DFT results

Rb2NiP2 (Cmcm) by r2SCAN => highest zone-centre line's slope with pressure 5.09 cm⁻¹ per GPa, highest zone-centre line's Grüneisen parameter 0.24, highest Raman-active line's slope with pressure 5.09 cm⁻¹ per GPa, least Grüneisen parameter of a zone-centre line above 50 cm⁻¹ 0.16, bulk modulus under hydrostatic pressure 24 GPa, highest vibration at Γ, without the longitudinal shift 503 cm⁻¹